With optB88-vdW, we obtain for orthorhombic Ta₃Nb₂Si₄C in Imm2 (remark: doubtful: the cell and its end members may not have kept one structure) a ΔH_mix relative to Ta₃Nb₂C₅ (Immm) and Ta₃Nb₂Si₅ (Immm) of 115.2 meV/atom.